First-principles data

| Compound | Space group | System | Theory | Closest separation of the Nb atom pair [Å] |
|---|---|---|---|---|
| Nb2Si25C27 | I-4m2 | intermediate pair | r²SCAN | 4.428 |
| Pt6NbAl8 | Cm | intermediate pair | r²SCAN | 4.127 |